Calculated properties

triclinic BiTaO₄, Fe replacing Ta (site 1 of 2), substitution level 1/4 | WC | total spin moment ms of the cell: 3 μ_B | largest single-site spin moment (m_max): 2.116 μ_B
Ni3GeS4 (I-42m), Cr substituting for Ni (site 1 of 2), 1 in 12 | r2SCAN meta-GGA (remark: doubtful) | total spin moment ms of the cell: 0.351 μ_B
NbOsSb (No. 216), neutral Os on the Sb site, 24-site supercell | r2SCAN meta-GGA | total spin moment ms of the cell: 1.073 μ_B | largest single-site spin moment (m_max): 0.455 μ_B
orthorhombic KMnF₃ (No. 62), Fe replacing Mn, substitution level 1/8 | r2SCAN meta-GGA (remark: not the ground state) | total spin moment ms of the cell: 39 μ_B | largest single-site spin moment (m_max): 4.423 μ_B
ZnFePO₅ (No. 2), neutral native Fe interstitial, 32-site supercell | r2SCAN meta-GGA (remark: doubtful: the moment doesn't fit the electron count, so bands are partly filled on this k-mesh) | total spin moment ms of the cell: 4.199 μ_B | largest single-site spin moment (m_max): 3.765 μ_B
MnPt₇ (No. 139), neutral Mn vacancy, 32-site supercell | DFT (PBEsol) (remark: doubtful) | total spin moment ms of the cell: 5.06 μ_B
Co₄PdNi (No. 187), neutral Co vacancy (next to 9 Co and 3 Pd), 54-site supercell | r2SCAN meta-GGA (remark: doubtful) | total spin moment ms of the cell: 74.48 μ_B
hexagonal KLiSO₄, N replacing O (2-fold site), substitution level 1/24 | r2SCAN meta-GGA | total spin moment ms of the cell: 1 μ_B | largest single-site spin moment (m_max): 0.487 μ_B
LiLa₂FeO₆ (No. 148), Cr replacing Fe, substitution level 1/4 | AM05 (remark: not the ground state; doubtful: the moment doesn't fit the electron count, so bands are partly filled on this k-mesh) | total spin moment ms of the cell: 9.292 μ_B | largest single-site spin moment (m_max): 2.204 μ_B
Mg3Nb6O11 (P-3m1), Er substituting for Mg (4-fold site), 1 in 6 | DFT (PBEsol) (remark: doubtful) | total spin moment ms of the cell: 2.438 μ_B | largest single-site spin moment (m_max): 2.532 μ_B
Mg2GeSiN4 (Pmn21), In substituting for Si, 1 in 4 | PBEsol+U | total spin moment ms of the cell: 0.999 μ_B | largest single-site spin moment (m_max): 0.141 μ_B
K5AgO2Cl2 (Cmmm), neutral K vacancy (13-fold site), 30-atom cell | DFT (PBEsol) | total spin moment ms of the cell: 1 μ_B | largest single-site spin moment (m_max): 0.139 μ_B
PuSe (No. 221), neutral Pu vacancy, 32-site supercell | HSE06 hybrid DFT | total spin moment ms of the cell: 88 μ_B | largest single-site spin moment (m_max): 5.314 μ_B
In₇P₅Sb₂ (No. 8), Fe replacing In (site 6 of 7), substitution level 1/21 | r2SCAN meta-GGA (remark: doubtful: the moment doesn't fit the electron count, so bands are partly filled on this k-mesh) | total spin moment ms of the cell: 4.111 μ_B | largest single-site spin moment (m_max): 3.368 μ_B
KTl (No. 194), Au replacing Tl (site 1 of 2), substitution level 1/16 | r2SCAN+rVV10 (remark: doubtful) | total spin moment ms of the cell: 2 μ_B
Al2SiO5 (Pnnm), Fe substituting for Al (5-fold site), 1 in 16 | DFT (PBEsol) | total spin moment ms of the cell: 5 μ_B | largest single-site spin moment (m_max): 3.798 μ_B